Simulation summary

NiIr2F8 (C2/m) | r2SCAN+U | avg. Bader charge (Ni): 1.56 e | avg. Bader charge (Ir): 1.75 e | avg. Bader charge (F): -0.63 e
Bi4As3S (Pm) | r2SCAN+rVV10 | avg. Bader charge (Bi): 0.72 e | avg. Bader charge (As): -0.66 e | avg. Bader charge (S): -0.89 e